1. RbInClF3 (Cmcm): r²SCAN density 3.76 g/cm^3, decomposition energy ΔEd (compound minus competing phases) 61 meV atom⁻¹, cohesive energy of the solid 3.77 eV per atom
2. YB2C2 (P4/mbm): PBEsol, at 300 K with vibrations finite-temperature volume V at 300 K (DFT-PBEsol, vibrations included) 10.07 Å^3/atom